Computed values

Task: estimate the DFT-r2SCAN result for ZrTa$_{2}$N [P4/nmm].
Answer: cell volume per atom 15.4 Å³ per atom

Q: What does DFT-r2SCAN give for the dilute limit of Si doping in Ta$_{3}$S$_{2}$ [Aem2] (remark: it replaces Ta)?
A: The dissolution enthalpy under solute-saturated conditions is 1.07 eV and the volume change of the host lattice is -7.9 Å³ per solute atom.